formula	symmetry	case	method	constringence
elpasolite Cs2KAlF6	Fm-3m	gap: HSE06, wavelength: 193, thickness: 500	an independent-particle absorption spectrum (r²SCAN, shifted to HSE06's gap)	100.2